Calculated properties

WC predicts that MgYAgAu (I4/mmm) (remark: doubtful: it includes the strain energy of another functional's geometry) has an enthalpy of mixing ΔH_mix from the P4/mmm end members MgYAu2 and MgYAg2 of -9.969 meV/atom.